Simulation summary

Formula; Symmetry; Functional; Maximum local magnetic moment [Bohr magnetons]; Magnetisation μ0M [T]; Fermi-level spin polarization magnitude [%]; Energy of the lowest non-ferromagnetic order relative to the ferromagnetic state [meV per magnetic atom]; measured
hexagonal Ba₂FeReO₆ (barium iron rhenium oxide); #186; r2SCAN; 3.58; 0.26; 100; 61.2; Ba2FeReO6 (double perovskite, Fm-3m): saturation moment per atom = 0.302 μB (polycrystal, at 6 T, low temperature, SQUID magnetometry)